Computed values

r2SCAN+rVV10 gives Hf0.5Zr0.5O2 (polar orthorhombic, No. 29) doped with Ca and W on 3.12% and 3.12% of the cation sites respectively (stress-free, one quasi-random Hf15Zr15CaWO64 cell) a CN_eff(W) of 6.3, a d_mean(W), bond length of 1.971 Å, a CN_eff(O) of 3.3 and a d_mean(O), bond length of 2.128 Å.